First-principles data

In2Se2BrI [Cm] / PET-OMat-S+D3(BJ) (machine-learned potential) / lowest zone-center optical phonon frequency (negative if imaginary): 24.18 cm⁻¹
La₂NSc₂Sn₂ [I4/mmm] / r²SCAN / E_f: -1.26 eV atom⁻¹
Cu2MnI4 [I-42m] / MACE-MPA-0 (machine-learned potential) / Debye characteristic temperature from elastic data: 141.0 K
CoNa₂O₄Sn [P2/m] / PBEsol / Debye characteristic temperature from elastic data: 494.4 K
LaRhGe [P4/nmm] / HSE06 / E_f: -1.06 eV atom⁻¹
AgCu₂Ta [P6̄m2] / r²SCAN / mean atomic volume: 15.0 Å3/atom
SrInS2Cl [C2/m], on the lattice of SrBiS2Cl / PBEsol (remark: without LO-TO splitting) / highest phonon wavenumber at q = 0 (without LO–TO splitting): 284 cm⁻¹
MoN₂Zn [P6₃mc], (101̄0) in-plane biaxial strain of +3% / r²SCAN / density of states within about 0.2 eV of the Fermi energy: 0.032 states/eV per atom / E_strained − E_unstrained: 32.58 meV per atom / ⟨σ∥⟩ (tension positive): 15.59 GPa
HInSnSr [P3m1] / r²SCAN / reciprocal of the direction-averaged inverse hole effective mass: 0.093 m_0
Cu2Ga2Se3S [C2] / GW (G0W0@HSE06) / calculated smallest valence-to-conduction band gap at the same k-point: 1.525 eV [expt.: CuGaS0.5Se1.5 (alloy, I-42d): optical gap 1.67 eV (absorption)]
AgCa₈Zn₃ [P422] / PBEsol / mean atomic volume: 29.7 Å3/atom
PbSTe₃Zn₃ [R3m] / HISS / calculated smallest valence-to-conduction band gap at the same k-point: 1.421 eV / reciprocal of the direction-averaged inverse hole effective mass: 0.336 m_0
Cu₂FeGa₄ [I4/mmm], (100) in-plane biaxial strain of -1% / r²SCAN / lowest zone-center optical phonon frequency (negative if imaginary): 70.07 cm⁻¹
Mg₂S₃SeZn₂ [Pm] / AM05 / E_f: -1.01 eV atom⁻¹
AlNbO₄ [Pnc2], under uniaxial strain of +2.4% in the [100] direction / revPBE0 / calculated smallest valence-to-conduction band gap at the same k-point: 5.683 eV / E_strained − E_unstrained: 5.963 meV per atom / applied uniaxial stress (σ > 0 for tension): 7.876 GPa
AlGa3Te6 [P1] / HSE06 (remark: without LO-TO splitting) / highest phonon wavenumber at q = 0 (without LO–TO splitting): 347 cm⁻¹
Zn5Se4Te [R3m] / r2SCAN+D3(BJ) (remark: doubtful: it includes the strain energy of another functional's geometry) / E_f: -0.75 eV atom⁻¹
Pb₃S₃TeZn [R3m] / r2SCAN+rVV10 / me*: 0.44 m_0
B₄Hf₃Ti [Pmm2] / HSE06 / calculated band gap Eg: 0.00 eV
Cl₄Fr₂I₂Mn [I4/mmm] / PBEsol / E_f: -1.35 eV atom⁻¹
AlAuIn₂O₆ [P1̄] / MACE-MPA-0 (machine-learned potential) / mean atomic volume: 11.7 Å3/atom
As₂In₅PSb₂ [Imm2], +1.2% [100]/[001] shear strain / PBEsol / E_strained − E_unstrained: 0.431 meV per atom / shear stress: 0.385 GPa
S₂SnTe₂V [P3m1] / rVV10 / mean atomic volume: 25.3 Å3/atom
Ge₇Sn [I4̄2m] / r²SCAN (remark: doubtful: the cell and its end members may not have kept one structure) / mixing energy relative to Sn and Ge in the I41/amd structure: 16.05 meV per atom